Calculated properties

Task: estimate the r2SCAN meta-GGA result for HoMg (Pm-3m).
Answer: interband contribution to ε_2 at 3 eV 10 and interband contribution to ε_2 at 5 eV 4.2

Task: estimate the r2SCAN meta-GGA result for Ru3UB2 (P6/mmm, hexagonal).
Answer: μ_U 1.72 Bohr magnetons and μ_Ru -0.20 Bohr magnetons